First-principles data

Calculations on Hf solute at the Σ9(114)[11̄0] STGB in bcc Mo (substituting on the most open Mo site, one solute atom per 0.84 nm²) with DFT (r2SCAN) (remark: this method missed its lab check) yield an energy change on moving the solute from a substitutional site in bulk Mo to the segregation site of -1.27 eV.